amorphous SiO2 with a surface OH density of 4.1 nm⁻², band of the Si-O stretch of O bonded to Hf and Si (the lower in wavenumber of 2 such; one mode per cell) at the reacting site after the step O-H* + O-Hf(OH)3* → (O)2Hf(OH)2* + H2O (earlier: HfCl4 binds at O-H and loses Cl as HCl, then H2O replaces the grafted group's Cl with OH, releasing HCl (three times)), 1.5 nm² supercell by rev-vdW-DF2 (remark: not checked against measurements; one small patch, and a learned potential made the glass; the product may have lower forms) → infrared intensity I_⊥ (per cell, field perpendicular to the surface plane) 20 km/mol
Sb on Si's site with added H near the interface of nitrided SiO2 on the polar faces of 4H-SiC, 3.1 Å into the 4H-SiC from interface 1, the Si face, (0001), of 4H-SiC against nitrided SiO2 by HSE06 (remark: one site in one model; its depth differs with its charge) → net spin magnetic moment in charge state +1 1 μ_B, maximum on-site spin moment from Hirshfeld partitioning, on C, charge state +1 0.61 μ_B
Cu-doped CdTe (F-43m, 9.0×10²⁰ cm⁻³, 6.25% of Cd sites substituted), periodic dopant array, charge state q = 0, cell fixed to the undoped r2SCAN+rVV10 lattice, no SOC by HSE06 on r2SCAN geometries (remark: not checked against measurements; unreliable, as the coarse k-mesh may polarize the carriers falsely) → difference in valence band edge energy between spin channels (minority minus majority) 0.156 eV, CBM spin splitting (minority − majority) 0.005 eV
a-Si3N4 with coverages of 4.3 nm⁻² for F and 4.3 nm⁻² for NH, etch step F2(g) → F (on a further H) + F (on a further Si), with the surface's N-Si and Si-N and N-H and Si-N parted, which frees HF, with the surface's N-Si, N-Si and N-N formed (the first reaction of F2 near the Si-N back bond (to *NH) of (*N)2(*NH)SiF), at a site with one Si that starts bonded to F at 1.59, N at 1.69, N at 1.80 and N at 1.84 Å, 1.16 nm² cell by HSE06-D3(BJ)//r2SCAN+rVV10 (remark: one patch of a glass that a learned potential made; one site of one small amorphous model; the surface is metastable, as it has a lower form) → theoretical electronic gap of the starting thin slab model, counting surface states 4.97 eV, highest occupied level of the slab relative to the vacuum level before reaction -6.93 eV, lowest unoccupied level of the slab relative to the vacuum level before reaction -1.96 eV
otherwise uncovered silicon (001) surface with 2×1 periodicity, reaction NH2* → NH* + H* (decomposition of an adsorbed fragment; the group's H moves to a surface Si atom that is two bonds from its site, and its N atom bonds to a surface Si atom that is bonded to its site) at the two atoms of one dimer (Si-NH2 and Si-H), surface cell area 2.36 nm² by transition-state theory on r2SCAN+rVV10 (remark: this method missed its lab check on barriers; a spin crossing wasn't calculated; its electronic state is in doubt) → base-10 logarithm of the barrier-crossing rate constant in s⁻¹ at 400 °C -2.0, base-10 logarithm of the barrier-crossing rate constant in s⁻¹ at 600 °C 1.4, base-10 logarithm of the barrier-crossing rate constant in s⁻¹ at 800 °C 3.5, base-10 logarithm of the barrier-crossing rate constant in s⁻¹ at 1000 °C 5.0
indium gallium oxide (amorphous, 1 In per 2 Ga), O atom (bonded to 1 In and 2 Ga at 1.83 to 2.20 Å), pristine structure from quench run 7 by r2SCAN (remark: such values missed their lab check; a learned potential made the glass) → C_Q (e²qQ/h) of ¹⁷O 5.40 MHz, asymmetry parameter of the nuclear quadrupole interaction 0.42
β-gallium oxide, O_i-H_i, N↑ − N↓ equivalent to 0 μB at q = +1 and 1 μB at q = 0 by HSE06 (remark: one charge is never the lowest (negative U)) → transition level ε(0/+) measured from the VBM 3.12 eV, transition level ε(0/+) measured down from the CBM 1.09 eV
wurtzite GaN in P63mc, Be on Ga's site next to P on N's site, charge -1, atom: Ga with 3 N at 1.94 to 1.95 Å and 1 P at 2.20 Å, 2.2 Å from the defect by r2SCAN ΔSCF (remark: such values missed their lab check, which had only other elements) → Ga 2p BE shift vs. pristine crystal -0.63 eV, Ga 2p BE shift due to initial-state effects, relative to the perfect lattice -0.39 eV, ΔE_B(Ga 2p) due to final-state effects (vs. the pristine host) -0.24 eV
CH2CH2OH adsorbate on Rh(111) precovered with ethylcyclopentadienyl at an areal density of 1.9 nm⁻², 1.57 nm² surface supercell by rev-vdW-DF2 (remark: this method missed its lab check on clean surfaces) → E_form (ref. CH4(g), H2O(g), H2(g)) 1.58 eV
pristine Pt(111) surface, reaction NMe2* + H* → HNMe2 (ligand's removal by adsorbed hydrogen; following HNMe2 → NMe2* + H*), surface cell area 1.07 nm² by r2SCAN+rVV10 (remark: not checked against measurements; its electronic state is in doubt) → activation energy 0.62 eV, activation energy of the reverse reaction starting from the adsorbed products 1.27 eV, energetic span of the reaction path, desorption included (largest rise from any state to a later one) 1.70 eV
Si-Si bond cleavage in SiF3-SiH2SiH3 (a cluster model of silicon) by F⁻ in aqueous solution, associative pathway, 3 additional explicit waters, etchant concentration 1 mol/L by ωB97M-V/SMD//B3LYP-D4 (remark: this method missed its lab check; no saddle was found, so a constrained structure stands in for it) → electronic energy of TS1 (Si–F bond formation) relative to the isolated reactants -36.4 kJ/mol
SiF3-C6H5 cluster (modelling a low-k film, as deposited or after a plasma) undergoing Si-C bond cleavage by F⁻ in water, associative pathway, 3 additional explicit waters, etchant concentration 1 mol/L by ωB97M-V/C-PCM//B3LYP-D4 (remark: this method missed its lab check; no saddle was found, so a constrained structure stands in for it) → Gibbs free energy of the first transition state (Si-F bond formation) relative to the separated reactants at 25 °C 39.6 kJ/mol
amorphous InGaZnO_x (In/Ga/Zn molar ratio 5/1/6), In atom (neighbours O at 2.14, 2.18, 2.19 and 2.21 Å; H at 1.88 Å; nearest metal In at 3.10 Å; 1.88 Å from the defect) at an O vacancy with one H 3.5 Å away (charge 0; as H on metal; the missing O was bonded to 3 In; the metals nearest to the vacant site are In at 2.0 Å, In at 2.3 Å, In at 2.5 Å, In at 2.8 Å and Zn at 3.4 Å) by LAK on r2SCAN geometries (remark: not checked against measurements; a learned potential made the glass; it may ionize in a larger cell; the isotropic part lacks core polarization; this form is never the stable one in HSE06) → ¹¹⁵In isotropic hyperfine coupling constant 103 MHz, smallest-magnitude principal value of the ¹¹⁵In hyperfine tensor 92.0 MHz, principal hyperfine parameter A_ii of ¹¹⁵In (second largest in magnitude) 95.0 MHz, largest-magnitude principal value of the ¹¹⁵In hyperfine tensor 123 MHz
O-site vacancy in 2:1 In:Zn amorphous oxide (cation atomic ratio), averaged over sites by HSE06 (relaxed in HSE06) (remark: a learned potential made the glass; not checked against measurements; the RPA puts such levels lower in energy; some of its traps are shallow in r2SCAN, and may ionise in a larger cell; leaves out sites that trap nothing; at some sites another trap is over 1 eV lower) → (+2/0) charge transition level below the conduction band minimum, after any downhill hop in each charge state -0.66 eV
indium phosphide (InP), P_In-C_P, charge -1, C3v symmetry, local vibrational mode: the 5th highest of 6, in a phonon gap by r2SCAN (remark: its lab check passed, but had no case like this) → harmonic vibrational frequency shift on substituting ¹³C for the defect's ¹²C -0.9 cm^-1
rutile GeO2 in P42/mnm, Mo on Ge's site, charge 0, spin 1, about D2h symmetry, nucleus: O with 3 Ge at 1.88 to 1.91 Å, 3.93 Å from the atom with the most spin, mean of 8 alike by HSE06 → isotropic ¹⁷O hyperfine constant A_iso -0.92 MHz, anisotropic part b of the ¹⁷O hyperfine interaction (A∥ = a_iso + 2b) -0.22 MHz, e²qQ/h for ¹⁷O 8.00 MHz, nuclear quadrupole coupling asymmetry η 0.09, net spin within the atom's Voronoi cell 0.001 electrons, N_p↑ − N_p↓ in the atom's PAW sphere 0.001 electrons
(V_O + F) near the interface of amorphous Al2O3 with overlying orthorhombic Hf0.5Zr0.5O2(100), 0.0 Å from interface 1 on the amorphous Al2O3 side by HSE06 (remark: one site in one model; a lower structure may be missing; not checked against measurements) → binding energy (positive if bound) relative to a free F atom (Fermi level at the VBM of orthorhombic Hf0.5Zr0.5O2) 2.35 eV, binding energy (positive if bound) relative to a free F atom (Fermi level at mid-gap of orthorhombic Hf0.5Zr0.5O2) 5.13 eV
polar o-HfO2 co-doped on the cation sublattice with Y (9.38%) and V (9.38%), cell relaxed to zero stress, single Hf26Y3V3O64 SQS, all units switched together via the tetragonal structure by PBEsol (remark: the same calculation in r2SCAN+rVV10 missed its lab check; real films switch at far lower fields) → forward intrinsic coercive field (maximum-slope estimate from the switching path) 20.7 MV/cm, theoretical intrinsic coercivity from the steepest slope of the polarization-reversal path, backward 13.3 MV/cm
unsupported 6-cation-layer (010) slab cleaved from ferroelectric o-ZrO2 (Pca21), c-polar, 2×1 surface cell (54 Å²), clean faces, 1 Al_Zr + 1 H_i, both at the second cation layer by one-shot HSE06 on r2SCAN+rVV10 orbitals and geometries (remark: the same calculation in r2SCAN+rVV10 missed its lab check) → E_seg (referenced to the film center, negative if favorable) -0.829 eV per Al
MgAl2O4 spinel in Fd-3m, Ce on Mg's site, with the pure elements as reservoirs by rev-vdW-DF2 with HSE06 band edges (remark: not checked against measurements) → defect formation energy with E_F halfway between the VBM and CBM 1.44 eV, favored charge state for the Fermi level at the gap center 1 e
isolated In adatom on a 1T-SnS2 monolayer by r2SCAN+rVV10 (remark: this method missed its lab check on metal adatoms; may depend on the cell and k-mesh) → E_ads (vs. isolated atom, negative = bound) -2.363 eV
reactant-side complex (gas-phase protolysis, ScBr3 + CH3CH2OH → Sc(CH3CH2O)Br2 + HBr), multiplicity = 1 by PW6B95-D3(BJ)//ωB97X-D3(BJ) (remark: not checked against measurements) → 298 K enthalpy referenced to the isolated reactants -143.5 kJ/mol
the gas-phase protolysis WCl6 + CH3C(O)OH → W(CH3C(O)O)Cl5 + HCl by ωB97M-V//ωB97X-D3(BJ) (remark: this method missed its lab check on activation energies; part of the path wasn't followed, so the barrier may be higher) → enthalpic barrier at 298 K from infinitely separated reactants along the singlet reaction path 67.4 kJ/mol
polar o-HfO2 co-doped with cation-site Sc (6.25%) and anion-site H (3.12%), no applied stress, Hf30Sc2O62H2 quasirandom supercell (one configuration), homogeneous reversal via polar-spacer layer interchange by r2SCAN+rVV10 (remark: another path to the same state is lower) → V/N_cation at the transition state 35.12 Å^3, theoretical E_g (at the transition state) 5.06 eV